DFT results

Task: estimate the PBE result for Hg3Na5 (I4/mcm).
Answer: density ρ 5.19 g/cm³, E_hull (compound itself excluded from the hull) 10 meV per atom, cohesive energy E_c 0.95 eV/atom and density of states at the Fermi energy 0.43 per eV per atom

Task: estimate the r2SCAN+rVV10 result for CsNO3 (P63mc).
Answer: density ρ 3.36 g/cm³, E_hull (compound itself excluded from the hull) 28 meV per atom and cohesive energy E_c 3.94 eV/atom
In experiments on CsNO3 (P31), the density is 3685 kg/m³ (298 K).

Task: estimate the r2SCAN+rVV10 result for Br2CGd3Te (I4122).
Answer: density ρ 7.13 g/cm³, E_hull (compound itself excluded from the hull) 89 meV per atom, cohesive energy E_c 5.15 eV/atom and density of states at the Fermi energy 0.28 per eV per atom

Task: estimate the r²SCAN result for AgF4In (C2/c).
Answer: density ρ 5.73 g/cm³, E_hull (compound itself excluded from the hull) 45 meV per atom and cohesive energy E_c 3.69 eV/atom

Q: What does optB86b-vdW give for I5Nb (P63/mmc)?
A: The density ρ is 4.32 g/cm³ and the E_hull (compound itself excluded from the hull) is 98 meV per atom.
In experiments on I5Nb (phase not stated), the density is 5.32 g/cm³.

Q: What does r²SCAN give for FeGaF6 (R-3)?
A: The density ρ is 4.12 g/cm³, the E_hull (compound itself excluded from the hull) is 13 meV per atom and the cohesive energy E_c is 4.35 eV/atom.

Q: What does r2SCAN+U give for CsNiI3 (Pm-3m)?
A: The density ρ is 5.24 g/cm³ and the E_hull (compound itself excluded from the hull) is 87 meV per atom.

Q: What does PBE+D3 give for AgO5Se2 (I-4)?
A: The density ρ is 3.73 g/cm³ and the density of states at the Fermi energy is 0.49 per eV per atom.

Task: estimate the r2SCAN+rVV10 result for Ag3Cu2KS3 (P63/mcm).
Answer: density ρ 5.54 g/cm³, E_hull (compound itself excluded from the hull) 29 meV per atom, cohesive energy E_c 3.50 eV/atom and density of states at the Fermi energy 0.03 per eV per atom

Q: What does r²SCAN give for Al3C3Cr4Y2 (C2/m)?
A: The density ρ is 5.04 g/cm³, the E_hull (compound itself excluded from the hull) is -31 meV per atom, the cohesive energy E_c is 5.00 eV/atom and the density of states at the Fermi energy is 0.38 per eV per atom.

Task: estimate the r²SCAN result for Pt4RbSn4 (I4/m) (spin-paired calculation).
Answer: density ρ 10.15 g/cm³, cohesive energy E_c 4.57 eV/atom and density of states at the Fermi energy 0.16 per eV per atom

Task: estimate the PBE result for ILiO6Sr2 (Fm-3m).
Answer: density ρ 5.26 g/cm³ and cohesive energy E_c 4.29 eV/atom

Q: What does r²SCAN give for NiZr2NbTe6 (P-1)?
A: The density ρ is 6.22 g/cm³, the cohesive energy E_c is 4.40 eV/atom and the density of states at the Fermi energy is 0.375 per eV per atom.

Task: estimate the r²SCAN result for BaO6Ru2 (P-31m).
Answer: density ρ 5.38 g/cm³, E_hull (compound itself excluded from the hull) -38 meV per atom and cohesive energy E_c 5.19 eV/atom

Task: estimate the r²SCAN result for BeCrLi4N4 (I-4) (spin-paired calculation).
Answer: density ρ 2.72 g/cm³ and cohesive energy E_c 3.98 eV/atom

Q: What does r²SCAN give for O6Se2Tc (Pa-3)?
A: The density ρ is 4.39 g/cm³, the E_hull (compound itself excluded from the hull) is -43 meV per atom and the cohesive energy E_c is 4.22 eV/atom.

Task: estimate the r2SCAN+U result for FeO6Ti2 (P42/mnm).
Answer: density ρ 4.40 g/cm³ and E_hull (compound itself excluded from the hull) 92 meV per atom

Q: What does PBE give for Ag2SrO2 (I41/amd)?
A: The density ρ is 6.39 g/cm³, the E_hull (compound itself excluded from the hull) is 44 meV per atom and the cohesive energy E_c is 3.72 eV/atom.

Q: What does r²SCAN give for LiBO2 (R-3m)?
A: The density ρ is 3.39 g/cm³, the E_hull (compound itself excluded from the hull) is 768 meV per atom and the cohesive energy E_c is 5.16 eV/atom.
Experimentally, LiBO2 (phase not stated) has a density of 2.18 g/cm³ (298 K, monoclinic).

Q: What does r²SCAN give for Cl6CrTiTl2 (C2/m)?
A: The density ρ is 4.61 g/cm³, the E_hull (compound itself excluded from the hull) is 2 meV per atom and the cohesive energy E_c is 3.47 eV/atom.

Task: estimate the r²SCAN result for CoF6LiPd (P-31c).
Answer: density ρ 4.80 g/cm³, E_hull (compound itself excluded from the hull) 34 meV per atom and cohesive energy E_c 3.88 eV/atom

Q: What does r²SCAN give for Al8Co10Ge3Nb3 (P-4m2)?
A: The density ρ is 6.81 g/cm³, the cohesive energy E_c is 4.91 eV/atom and the density of states at the Fermi energy is 0.246 per eV per atom.

Q: What does r²SCAN give for Ga3Zr5 (P63/mcm)?
A: The density ρ is 6.76 g/cm³, the cohesive energy E_c is 5.20 eV/atom and the density of states at the Fermi energy is 0.63 per eV per atom.

Q: What does r2SCAN+rVV10 give for Na2S3U (C2/m)?
A: The density ρ is 4.63 g/cm³, the E_hull (compound itself excluded from the hull) is -86 meV per atom, the cohesive energy E_c is 4.61 eV/atom and the density of states at the Fermi energy is 0.16 per eV per atom.

Task: estimate the r²SCAN result for CuMgRbS2 (I-4m2).
Answer: density ρ 3.55 g/cm³, E_hull (compound itself excluded from the hull) 4 meV per atom and cohesive energy E_c 3.65 eV/atom

Q: What does r²SCAN give for Pd3Sb (P63/m)?
A: The density ρ is 11.14 g/cm³, the cohesive energy E_c is 4.07 eV/atom and the density of states at the Fermi energy is 0.519 per eV per atom.

Q: What does r²SCAN give for H3Hf (Fm-3m)?
A: The density ρ is 11.18 g/cm³, the E_hull (compound itself excluded from the hull) is 244 meV per atom, the cohesive energy E_c is 3.50 eV/atom and the density of states at the Fermi energy is 0.43 per eV per atom.

Task: estimate the r2SCAN+rVV10 result for CdCs3KSe3 (P31c).
Answer: density ρ 4.19 g/cm³, E_hull (compound itself excluded from the hull) 74 meV per atom and cohesive energy E_c 2.78 eV/atom

Task: estimate the r²SCAN result for CaCoSi (Pnma).
Answer: density ρ 4.29 g/cm³ and cohesive energy E_c 4.15 eV/atom

Task: estimate the r2SCAN+rVV10 result for Li2Mn3Te4 (I-42m).
Answer: density ρ 4.46 g/cm³ and cohesive energy E_c 3.37 eV/atom

Q: What does r2SCAN+rVV10 give for Mg3Te4Tl2 (Ibam)?
A: The density ρ is 5.50 g/cm³ and the cohesive energy E_c is 2.99 eV/atom.

Task: estimate the r²SCAN result for Cm3Pd2Ga5Al4 (C2/m).
Answer: density ρ 8.79 g/cm³, E_hull (compound itself excluded from the hull) 59 meV per atom, cohesive energy E_c 4.07 eV/atom and density of states at the Fermi energy 0.34 per eV per atom